Calculated properties

[BEEF-vdW on rescaled rev-vdW-DF2 geometries] B absorbed interstitially just beneath the Ti₅Si₃(0001) surface with Si/Ti termination, B: 2.1 at./nm², strongest-binding site 2.15–4.3 Å deep (remark: the same calculation in rev-vdW-DF2 missed its lab check on pure metals): energy change on absorbing one boron atom from BH₃ gas, leaving 3/2 H₂ in the gas phase (negative if energy is released) = -2.02 eV, relative energy vs. surface B = -1.83 eV
[r²SCAN+rVV10//rev-vdW-DF2] the reaction CHCCHCCHC* → CHCCHCCH* + C* on Rh(100) (remark: not checked against measurements): energy change of the surface reaction, each species adsorbed on its own = -0.37 eV
[r²SCAN+rVV10] bare β-Ga2O3(010), Cl atom (bonded to 2 Ga of the surface) of reacted TaCl5 (split into Cl4Ta (on Ga and O) and Cl (on Ga)), coverage 0.73 per nm² (remark: the surface is metastable, as it has a lower form; other products may be lower): shortest Cl(adsorbate)–Ga(surface) bond length = 2.29 angstrom, maximum Cl–Ga bond distance to the substrate = 2.34 angstrom, height relative to the topmost heavy atom of the surface before adsorption = 1.6 angstrom
[PBEsol ΔSCF on r²SCAN+rVV10 geometries] hydroxylated hexagonal La2O3(0001), with 10.0 OH per nm², surface O atom (bonded to H and 2 La; 0.1 Å above the adsorbate-free surface's top heavy atom) beside the adsorbed product of the step O-Zr(NEtMe)3* + H2O → O-Zr(NEtMe)2(OH)* + HNEtMe (earlier: Zr(NEtMe)4 binds at O-H and loses NEtMe as HNEtMe), coverage 0.83 per nm² (remark: its lab check passed, but had no case like this; one of several forms of this termination; the surface is metastable, as it has a lower form; the product may have lower forms; a little less sure, as it converged slowly): BE(O 1s) relative to E_vac of the surface prior to adsorption (single-line experimental calibration) = 534.40 eV
[HISS] Mg-on-Hf substitutional defect near the amorphous HfO₂/amorphous InGaZn₄O₇ heterointerface, site in the amorphous HfO₂ film, 0.7 Å off interface 1, CN = 5 (O) (remark: one site in one model; a metastable level in HSE06; not converged with the cell's size; the same calculation in HSE06 missed its lab check): Et − Ev (-1/-2), a-InGaZn₄O₇ = 1.92 eV
[r²SCAN+rVV10] amorphous GeS2, one CO molecule, at one cell's bottleneck, in a ring of 8 Ge and 8 S atoms, centred 2.48 Å from the nearest atom of the undisturbed glass, closest contact O to S 2.95 Å (remark: a learned potential made the glass): length of the diffusive jump over the energy barrier = 3.2 angstrom, net displacement of the most displaced host atom in the barrier-crossing event = 0.6 angstrom, hopping barrier for that one jump from its shallower minimum, using coarser settings = 0.04 eV, single-hop migration barrier from the deeper site (coarser settings) = 0.52 eV
[r²SCAN] Ta4N3 in I4/mmm, Mg on Ta's site, vacancy-ordered rock-salt structure, the lowest of the inequivalent sites (remark: not checked against measurements; the ideal crystal is unstable in this method): Mg impurity formation energy, referenced to bulk Mg and bulk Ta = -0.27 eV
[HSE06 on r²SCAN geometries] amorphous ternary oxide containing indium and zinc in a mole ratio of 1 to 5, O atom (bonded to 4 Zn at 1.98 to 2.14 Å), defect-free, melt-quenched sample 5 (remark: such values missed their lab check; a learned potential made the glass; the sign means little, as η is near 1): nuclear quadrupole coupling constant C_Q of ¹⁷O = -3.59 MHz
[r²SCAN] interstitially incorporated O close to where the SiO₂ film meets the 4H-SiC(112̄0) substrate, d = 0.0 Å from interface 1 into a-SiO₂, bonding: 3 Si (q = +2), 2 Si (q = -2) (remark: one site in one model; includes a wider rearrangement of the stack; the defect moves or rebonds away from this site; its depth differs with its charge; the same calculation in HSE06 missed its lab check): U_eff (q = +1) = -0.42 eV, U_eff (q = 0) = 2.29 eV
[DD-RSH-CAM] zinc-blende CdTe in F-43m, Ag on Cd's site (remark: spin-orbit coupling matters here, and is left out; may be too deep; less sure for a partly filled d or f shell; this method missed its lab check): acceptor ionization energy (0/-1) = 0.34 eV, (0/-1) defect level below the bottom of the conduction band = 1.62 eV [experimental value: CdTe (F-43m): defect level above the valence band 0.107 eV (for Ag, acceptor, substitutional on Cd site), defect level above the valence band 108 meV (for Ag, substitutional acceptor, photoluminescence)]
[PBE0-D3(BJ)/SMD//B3LYP-D4 with no outer waters] the aqueous conversion of [Cd(C3H2O4)(OH)(H2O)3]⁻ (distorted trigonal bipyramidal, singlet, ligand bound by 1 carboxyl O) to [Cd(C3H2O4)(OH)(H2O)]⁻ (tetrahedral, singlet, ligand bound by 2 carboxyl O), balanced by liquid water; ligand, in any protonation state: malonate (remark: not checked against measurements): standard free energy change ΔG° at 25 °C = -17.5 kJ mol⁻¹
[r²SCAN] zinc-blende gallium antimonide, antisite Sb on the Ga sublattice, M_tot = 1 μ_B at q = +1, M_tot = 0 μ_B at q = 0 (remark: one charge would lose its carrier to a band; such values missed their lab check): lattice relaxation energy in charge state +1, starting from the relaxed structure of charge state 0 = 0.04 eV, electron–phonon coupling strength (Huang–Rhys factor) in charge state +1, from the geometry of charge state 0 = 3.9, 1D effective phonon energy ħΩ, charge +1, +1/0 CCD = 10 meV, lattice relaxation energy in charge state 0, starting from the relaxed structure of charge state +1 = 0.04 eV, electron–phonon coupling strength (Huang–Rhys factor) in charge state 0, from the geometry of charge state +1 = 3.5, 1D effective phonon energy ħΩ, charge 0, +1/0 CCD = 10 meV